{"compound": "Ru7Ge2Si5", "space_group": "P4/mmm", "method": "GGA-PBEsol", "near-Fermi-level density of states (DOS, window half-width ≈ 0.4 eV) [states/eV per atom]": 0.179}
{"compound": "InNi₆Sb", "space_group": "P4/mmm, #123", "method": "DFT-LDA", "remark": "doubtful: the average over energy may be far from the value at the Fermi level itself, and can even change the other way", "near-Fermi-level density of states (DOS, window half-width ≈ 0.4 eV) [states/eV per atom]": 0.884}
{"compound": "BaPt₄Si₄", "space_group": "I4/m, #87", "method": "r2SCAN+SOC", "near-Fermi-level density of states (DOS, window half-width ≈ 0.4 eV) [states/eV per atom]": 0.261}
{"compound": "MgY2Rh", "space_group": "P4/mmm", "method": "GGA-PBEsol", "near-Fermi-level density of states (DOS, window half-width ≈ 0.4 eV) [states/eV per atom]": 0.792}
{"compound": "BaMg6Al2", "space_group": "P4/mmm", "method": "HSEsol", "near-Fermi-level density of states (DOS, window half-width ≈ 0.4 eV) [states/eV per atom]": 0.350, "GH [GPa]": 27.66, "aggregate Young's modulus Y (VRH) [GPa]": 67.08, "elastic constant C11 [GPa]": 83.42, "elastic constant C12 [GPa]": 7.61, "elastic constant C13 [GPa]": 29.54}
{"compound": "Ge₇Sn", "space_group": "Pm, #6", "system": "neutral Ge vacancy (V_Ge) (site 9 of 14), 32-atom supercell", "method": "DFT-LDA", "remark": "doubtful: a label or description may not fit the structure that was computed", "near-Fermi-level density of states (DOS, window half-width ≈ 0.4 eV) [states/eV per atom]": 0.187}
{"compound": "TaIrAl", "space_group": "P-62m", "system": "neutral Ta-on-Al antisite, 27-atom cell", "method": "rev-vdW-DF2", "near-Fermi-level density of states (DOS, window half-width ≈ 0.4 eV) [states/eV per atom]": 0.499}
{"compound": "WZn₆", "space_group": "Fm-3m, #225", "system": "neutral antisite Zn on the W sublattice (Zn_W), 28-atom supercell", "method": "SCAN+rVV10", "remark": "doubtful", "near-Fermi-level density of states (DOS, window half-width ≈ 0.4 eV) [states/eV per atom]": 0.371}
{"compound": "CoPd", "space_group": "P3m1, #156", "system": "Li incorporated on the Pd sublattice (Li_Pd) (site 3 of 6), with 5.56% lithium", "method": "GGA-PBEsol", "near-Fermi-level density of states (DOS, window half-width ≈ 0.4 eV) [states/eV per atom]": 1.009, "near-EF spin polarization [%]": -51.77, "total spin magnetic moment of the cell [μ_B]": 36.5, "largest atomic spin magnetic moment [μ_B]": 1.860}
{"compound": "Mn4Ir3PtSn4", "space_group": "P-43m", "method": "optB88-vdW", "remark": "not the ground state", "near-Fermi-level density of states (DOS, window half-width ≈ 0.4 eV) [states/eV per atom]": 0.830, "near-EF spin polarization [%]": -30.77, "largest atomic spin magnetic moment [μ_B]": 3.532}
{"compound": "InRh₇", "space_group": "Fm-3m, #225", "system": "Ag incorporated on the In sublattice (Ag_In), sublattice concentration 1/4", "method": "HSE", "near-Fermi-level density of states (DOS, window half-width ≈ 0.4 eV) [states/eV per atom]": 0.735}
{"compound": "MgRh2PtB", "space_group": "P4/mmm", "system": "neutral Rh-on-Mg antisite, 30-atom cell", "method": "GGA-PBEsol", "near-Fermi-level density of states (DOS, window half-width ≈ 0.4 eV) [states/eV per atom]": 0.762}
{"compound": "Ag₂Cu", "space_group": "C2/m, #12", "system": "In incorporated on the Ag sublattice (In_Ag) (site 3 of 3), sublattice concentration 1/24", "method": "r²SCAN", "near-Fermi-level density of states (DOS, window half-width ≈ 0.4 eV) [states/eV per atom]": 0.268}
{"compound": "Au", "space_group": "Fm-3m, #225", "system": "Ru at a substitutional site (Ru_Au), sublattice concentration 1/27", "method": "OFR2", "near-Fermi-level density of states (DOS, window half-width ≈ 0.4 eV) [states/eV per atom]": 0.443}
{"compound": "TaNi2AlGe2", "space_group": "I4mm", "method": "GGA-PBEsol", "near-Fermi-level density of states (DOS, window half-width ≈ 0.4 eV) [states/eV per atom]": 0.415, "maximum phonon frequency at Γ (simulation cell) [1/cm]": 324.5}
{"compound": "Sc6SbSe5", "space_group": "C2/m", "method": "GGA-PBEsol", "near-Fermi-level density of states (DOS, window half-width ≈ 0.4 eV) [states/eV per atom]": 0.555}
{"compound": "BIn₂Sb₃", "space_group": "I-4m2, #119", "system": "S incorporated on the Sb sublattice (S_Sb) (next to 2 B), sublattice concentration 1/15", "method": "GGA-PBEsol", "remark": "doubtful: a missing or small moment may come from starting with too little spin, or none", "near-Fermi-level density of states (DOS, window half-width ≈ 0.4 eV) [states/eV per atom]": 0.178}
{"compound": "MgN₄Nb₂Sc", "space_group": "P2/m, #10", "system": "neutral Sc vacancy (V_Sc), 32-atom supercell", "method": "HISS", "near-Fermi-level density of states (DOS, window half-width ≈ 0.4 eV) [states/eV per atom]": 0.225}
{"compound": "HfPdSi", "space_group": "P2₁/m, #11", "system": "In incorporated on the Si sublattice (In_Si) (next to 4 Hf and 5 Pd), sublattice concentration 1/12", "method": "GGA-PBEsol", "near-Fermi-level density of states (DOS, window half-width ≈ 0.4 eV) [states/eV per atom]": 0.320}
{"compound": "Br₂Hf₁₅Te₁₀", "space_group": "Cm, #8", "system": "distant dopant pair", "method": "HSE", "near-Fermi-level density of states (DOS, window half-width ≈ 0.4 eV) [states/eV per atom]": 0.409}
{"compound": "Ge₅Mn₁₂", "space_group": "R32, #155", "method": "r²SCAN", "near-Fermi-level density of states (DOS, window half-width ≈ 0.4 eV) [states/eV per atom]": 0.675, "near-EF spin polarization [%]": -47.82, "largest atomic spin magnetic moment [μ_B]": 3.800}
{"compound": "face-centered cubic Rh", "method": "rMS-RPBEl", "near-Fermi-level density of states (DOS, window half-width ≈ 0.4 eV) [states/eV per atom]": 1.296}
{"compound": "GaSbSn₂", "space_group": "I-42d, #122", "method": "GGA-PBEsol", "near-Fermi-level density of states (DOS, window half-width ≈ 0.4 eV) [states/eV per atom]": 0.109}
{"compound": "CoCuMnNi", "space_group": "Pmmm, #47", "method": "r²SCAN", "near-Fermi-level density of states (DOS, window half-width ≈ 0.4 eV) [states/eV per atom]": 0.544, "near-EF spin polarization [%]": -50.76, "largest atomic spin magnetic moment [μ_B]": 3.659}
{"compound": "CN₃NbW₃", "space_group": "Cm, #8", "system": "Sb incorporated on the W sublattice (Sb_W) (next to 1 C and 5 N), sublattice concentration 1/9", "method": "GGA-PBEsol", "near-Fermi-level density of states (DOS, window half-width ≈ 0.4 eV) [states/eV per atom]": 0.364}
{"compound": "filled skutterudite Ge₁₂Pt₄Th", "system": "Ag incorporated on the Pt sublattice (Ag_Pt), sublattice concentration 1/8", "method": "HSE", "near-Fermi-level density of states (DOS, window half-width ≈ 0.4 eV) [states/eV per atom]": 0.342}
{"compound": "Ba₂LaO₇Ti₂", "space_group": "I4/mmm, #139", "method": "MVS", "near-Fermi-level density of states (DOS, window half-width ≈ 0.4 eV) [states/eV per atom]": 0.309}
{"compound": "HfNbRh₆", "space_group": "P4/mmm, #123", "system": "neutral antisite Hf on the Rh sublattice (Hf_Rh) (site 1 of 2), 32-atom supercell", "method": "r²SCAN", "near-Fermi-level density of states (DOS, window half-width ≈ 0.4 eV) [states/eV per atom]": 0.655}
{"compound": "Ge₁₁Sn", "space_group": "R3, #146", "system": "Si incorporated on the Sn sublattice (Si_Sn), sublattice concentration 1/4", "method": "r²SCAN", "near-Fermi-level density of states (DOS, window half-width ≈ 0.4 eV) [states/eV per atom]": 0.035}
{"compound": "Sr5Ge2Si", "space_group": "I4/mcm", "system": "neutral N interstitial, 32-atom cell", "method": "SG4", "near-Fermi-level density of states (DOS, window half-width ≈ 0.4 eV) [states/eV per atom]": 0.628}
{"compound": "C₂RuU₂", "space_group": "I4/mmm, #139", "method": "BEEF-vdW", "near-Fermi-level density of states (DOS, window half-width ≈ 0.4 eV) [states/eV per atom]": 1.364, "near-EF spin polarization [%]": 46.01, "largest atomic spin magnetic moment [μ_B]": 0.785}
{"compound": "Al₅Ba₅P", "space_group": "P-6m2, #187", "system": "Sr incorporated on the Ba sublattice (Sr_Ba) (9-fold site), sublattice concentration 1/15", "method": "GGA-PBEsol", "near-Fermi-level density of states (DOS, window half-width ≈ 0.4 eV) [states/eV per atom]": 0.414}